DFT results

amorphous In-Ga-Zn oxide (In:Ga:Zn = 1:2:1), H atom (neighbours Zn at 1.68 Å (which has 4 O), In at 1.82 Å (5 O); nearest O at 2.45 and 2.65 Å) at an O vacancy holding one H (charge 0; as H on metal; the missing O was bonded to 1 In, 1 Ga and 1 Zn; nearest metals In at 2.0 Å, Zn at 2.1 Å, Ga at 2.5 Å, Ga at 3.2 Å and Zn at 3.5 Å) | HSE06 on r2SCAN geometries (remark: a learned potential made the glass; this form is never the stable one in HSE06) | s-projected atomic spin population (PAW sphere) 0.002 electrons
Si vacancy with added H near the interface of SiO2 on the polar faces of 4H-SiC, 3.2 Å into the 4H-SiC from its (0001) silicon-face interface with SiO₂ (interface 1) | TASK (remark: one site in one model; the same calculation in HSE06 missed its lab check) | -1/-2 CTL referenced to the 4H-SiC VBM 1.69 eV | -2/-3 CTL referenced to the 4H-SiC VBM 2.32 eV
Si(111) with each topmost Si atom capped by a single H, band of the antisymmetric C-H stretch of CH3 bonded to C (6 modes per cell) at the reacting site after the step Si-H* + Hf(NEtMe)4 → Si-Hf(NEtMe)3* + HNEtMe, slab model with a cell area of 1.2 nm² | rev-vdW-DF2 (remark: not checked against measurements; the product may have lower forms) | IR band intensity per simulation cell (electric field along the surface normal) 35 km/mol
near-interface oxygen vacancy in a-Al₂O₃/a-In₃GaZn₂O₈, distance to interface 2 = 5.2 Å, in a-Al₂O₃, Al coordination number 3, EF − E_VBM(a-In₃GaZn₂O₈) = 0, μ from the O₂ molecule | r²SCAN (remark: one site in one model; the defect moves or rebonds away from this site; a lower structure may be missing; not checked against measurements) | E_form(q = +2) 0.48 eV